Calculated properties

| Compound | System | Method | Remark | Intrinsic-atomic-orbital (IAO) charge of Sn (ground state) [e] |
|---|---|---|---|---|
| amorphous SiO2 on rutile SnO2(101) | Sn atom (bonded to 5 O at 1.97 to 2.12 Å; 1.3 Å into the rutile SnO2 from the interface) in a stack | HSE | one small model of the interface | 1.82 |